First-principles data

formula & space group & method & occupation n_3d per Cu atom & barycentre of the filled part of the Cu 3d band referenced to the Fermi energy [eV] & occupation n_4s per Ga atom & barycentre of the filled part of the Ga 4s band referenced to the Fermi energy [eV] & occupation n_4p per Ga atom & barycentre of the filled part of the Ga 4p band referenced to the Fermi energy [eV] \\
\hline
Ga$_4$Cu$_5$Ca$_2$ & Fmmm, #69 & DFT (r2SCAN) & 9.7 & -3.39 & 1.4 & -6.66 & 2.8 & -3.03 \\